DFT results

[DFT-PBEsol] Al6As2PSb3 (No. 8): avg. distance from As to its 4 NNs = 2.516 angstrom, avg. distance from P to its 4 NNs = 2.433 angstrom
[DFT (r2SCAN)] In5GaAs6 (No. 8): avg. distance from As to its 4 NNs = 2.615 angstrom
[DFT-PBE] InGa2Al2As2P3 (No. 8): avg. distance from As to its 4 NNs = 2.499 angstrom, avg. distance from P to its 4 NNs = 2.438 angstrom
[DFT-PBEsol] Na6AsPS4Se4 (No. 1): avg. distance from As to its 4 NNs = 2.270 angstrom